Computed values

With ωB97M-V//ωB97X-D3(BJ), we obtain for the reaction InCl₂(NC₄H₈)(g) + e⁻ → InCl(NC₄H₈)⁻(g) + Cl(g) (ligand: pyrrolidino) (remark: not checked against measurements) a thermochemical threshold energy at 0 K of 1.19 eV.
With B2GP-PLYP-D3(BJ)//ωB97X-D3(BJ), we obtain for the gas-phase ion-pair dissociation e⁻ + MoOF₂ → MoOF⁺ + F⁻ + e⁻ (remark: not checked against measurements) a thermochemical threshold energy at 0 K of 10.61 eV.
Calculations on the GeF⁺ + OH⁻ channel in the electron-impact ion-pair dissociation of gas-phase GeF(OH) with B2GP-PLYP-D3(BJ)//ωB97X-D3(BJ) (remark: not checked against measurements) yield a thermochemical threshold energy at 0 K of 10.36 eV.
Calculations on the gas-phase dissociative ionization e⁻ + SnCp2 → SnCp + Cp⁺ + 2 e⁻ with ωB97M-V//ωB97X-D3(BJ) (remark: not checked against measurements) yield a thermochemical threshold energy at 0 K of 11.04 eV.
With ωB97M-V//ωB97X-D3(BJ), we obtain for the gas-phase dissociative electron attachment e⁻ + MoBr(CO)2 → Mo(CO)2⁻ + Br (remark: not checked against measurements; unsure, as CCSD(T) disagrees; a ground state's spin is unsure) a thermochemical threshold energy at 0 K of 2.72 eV.
With r2SCAN-D4//ωB97X-D3(BJ), we obtain for the gas-phase ion-pair formation e⁻ + Fe(CO)4(NCMe) → Fe(CO)4⁻ + MeCN⁺ + e⁻ (NCMe: acetonitrile) (remark: not checked against measurements; the double hybrid and the other functionals disagree) a thermochemical threshold energy at 0 K of 10.25 eV.
With PBE0-D3(BJ)//ωB97X-D3(BJ), we obtain for the gas-phase dissociative ionization e⁻ + tfac → CH3C(O)CHCCF3 + O⁺ + 2 e⁻ (parent molecule: the neutral radical of the trifluoroacetylacetonato ligand) (remark: not checked against measurements) a thermochemical threshold energy at 0 K of 19.27 eV.
Calculations on the gas-phase dissociative ionization e⁻ + SiF2(OSiMe3) → SiF2⁺ + OSiMe3 + 2 e⁻ with ωB97M-V//ωB97X-D3(BJ) (remark: not checked against measurements) yield a thermochemical threshold energy at 0 K of 14.28 eV.
With ωB97M-V//ωB97X-D3(BJ), we obtain for the gas-phase dissociative ionization e⁻ + Cr(acac) → Cr + acac⁺ (rearranged) + 2 e⁻ (acac: acetylacetonato) (remark: not checked against measurements) a thermochemical threshold energy at 0 K of 11.77 eV.
Calculations on the gas-phase dissociative ionization e⁻ + Si(O)H(OH) → Si(O)H⁺ (rearranged) + OH + 2 e⁻ with r2SCAN-D4//ωB97X-D3(BJ) (remark: not checked against measurements) yield a thermochemical threshold energy at 0 K of 11.84 eV.
Calculations on the gas-phase dissociative ionization e⁻ + ZnMe(OH) → ZnMe⁺ + OH + 2 e⁻ with PBE0-D3(BJ)//ωB97X-D3(BJ) (remark: not checked against measurements) yield a thermochemical threshold energy at 0 K of 11.51 eV.
Calculations on the gas-phase dissociative ionization e⁻ + InMe2(Me-amd) → InMe(Me-amd)⁺ + CH3 + 2 e⁻ (Me-amd: N,N'-dimethylacetamidinato) with PBE0-D3(BJ)//ωB97X-D3(BJ) (remark: not checked against measurements) yield a thermochemical threshold energy at 0 K of 8.08 eV.
Calculations on the reaction ZrF(OH)₂(g) + e⁻ → Zr(OH)₂⁻(g) + F(g) with r2SCAN-D4//ωB97X-D3(BJ) (remark: not checked against measurements) yield a thermochemical threshold energy at 0 K of 6.53 eV.
With ωB97M-V//ωB97X-D3(BJ), we obtain for the gas-phase dissociative electron attachment e⁻ + YCl3(NH3) → YCl2(NH3) + Cl⁻ (remark: not checked against measurements) a thermochemical threshold energy at 0 K of 2.15 eV.
With ωB97M-V//ωB97X-D3(BJ), we obtain for the gas-phase dissociative ionization e⁻ + Ir(CO)3 → Ir(CO)2 + CO⁺ + 2 e⁻ (remark: not checked against measurements) a thermochemical threshold energy at 0 K of 15.41 eV.
Calculations on the ionizing collision of an electron with a free Co(O)H₂ molecule producing CoH₂ + O⁺ + 2e with B2GP-PLYP-D3(BJ)//ωB97X-D3(BJ) (remark: not checked against measurements; the double hybrid and the other functionals disagree; spin-contaminated; a species has a lower, rearranged form; the neutral has a lower form) yield a thermochemical threshold energy at 0 K of 15.56 eV.
Calculations on the gas-phase dissociative ionization e⁻ + HfCl(OMe) → HfCl⁺ + OCH3 + 2 e⁻ with ωB97M-V//ωB97X-D3(BJ) (remark: not checked against measurements; the spin-orbit correction may lower a closed shell slightly too much; spin-contaminated) yield a thermochemical threshold energy at 0 K of 12.30 eV.
Calculations on the gas-phase ion-pair formation e⁻ + GeCl2(py) → GeCl2⁻ + pyridine⁺ + e⁻ (py: pyridine) with B2GP-PLYP-D3(BJ)//ωB97X-D3(BJ) (remark: not checked against measurements) yield a thermochemical threshold energy at 0 K of 8.77 eV.
With PBE0-D3(BJ)//ωB97X-D3(BJ), we obtain for the reaction GaOCl(g) + e⁻ → GaO⁻(g) + Cl(g) (remark: not checked against measurements) a thermochemical threshold energy at 0 K of 1.23 eV.
With ωB97M-V//ωB97X-D3(BJ), we obtain for the gas-phase dissociative electron attachment e⁻ + ZrCl(NMe2)2 → ZrCl(NMe2)⁻ + NMe2 (remark: not checked against measurements) a thermochemical threshold energy at 0 K of 3.11 eV.
With CCSD(T)//ωB97X-D3(BJ), we obtain for the gas-phase dissociative electron attachment e⁻ + B(SiCl3)Cl2 → B(SiCl3)Cl + Cl⁻ (remark: not checked against measurements) a thermochemical threshold energy at 0 K of 1.52 eV.
With PBE0-D3(BJ)//ωB97X-D3(BJ), we obtain for the gas-phase dissociative electron attachment e⁻ + InMe2(iPr) → InMe(iPr)⁻ + CH3 (remark: not checked against measurements) a thermochemical threshold energy at 0 K of 1.36 eV.
Calculations on the gas-phase dissociative ionization e⁻ + BMe2(OiPr) → BMe2⁺ + OiPr + 2 e⁻ with CCSD(T)//ωB97X-D3(BJ) (remark: not checked against measurements) yield a thermochemical threshold energy at 0 K of 12.05 eV.
Calculations on the gas-phase negative-ion formation process BCl + e⁻ → Cl⁻ + B with ωB97M-V//ωB97X-D3(BJ) (remark: not checked against measurements) yield a thermochemical threshold energy at 0 K of 1.75 eV.
Calculations on the reaction SiCl₃(OH)(g) + e⁻ → SiCl₂(OH)⁻(g) + Cl(g) with B2GP-PLYP-D3(BJ)//ωB97X-D3(BJ) (remark: not checked against measurements) yield a thermochemical threshold energy at 0 K of 2.23 eV.
With CCSD(T)//ωB97X-D3(BJ), we obtain for the gas-phase dissociative electron attachment e⁻ + HNCO → NCO + H⁻ (parent molecule: isocyanic acid) (remark: not checked against measurements) a thermochemical threshold energy at 0 K of 4.00 eV.
With r2SCAN-D4//ωB97X-D3(BJ), we obtain for the AlH(OH)⁺ + OH⁻ channel in the electron-impact ion-pair dissociation of gas-phase AlH(OH)₂ (remark: not checked against measurements) a thermochemical threshold energy at 0 K of 10.96 eV.
Calculations on the gas-phase ion-pair formation e⁻ + Y(EtCp)3 → Y(EtCp)2⁺ (rearranged) + EtCp⁻ + e⁻ with B2GP-PLYP-D3(BJ)//ωB97X-D3(BJ) (remark: not checked against measurements) yield a thermochemical threshold energy at 0 K of 6.70 eV.
Calculations on the gas-phase dissociative ionization e⁻ + BMe(OH2) → BMe + H2O⁺ + 2 e⁻ with r2SCAN-D4//ωB97X-D3(BJ) (remark: not checked against measurements) yield a thermochemical threshold energy at 0 K of 12.56 eV.
Calculations on the gas-phase ion-pair dissociation e⁻ + MoH₂ → MoH⁺ + H⁻ + e⁻ with r2SCAN-D4//ωB97X-D3(BJ) (remark: not checked against measurements) yield a thermochemical threshold energy at 0 K of 9.61 eV.
With ωB97M-V//ωB97X-D3(BJ), we obtain for the gas-phase dissociative electron attachment e⁻ + VO(OMe) → VO + OCH3⁻ (remark: not checked against measurements) a thermochemical threshold energy at 0 K of 2.55 eV.
With B2GP-PLYP-D3(BJ)//ωB97X-D3(BJ), we obtain for the electron-induced fragmentation of a free Co(O₂CH) molecule into a singly charged cobalt cation, neutral O₂CH and 2 outgoing electrons (remark: not checked against measurements; spin-contaminated; an electronic state is unsure) a thermochemical threshold energy at 0 K of 10.94 eV.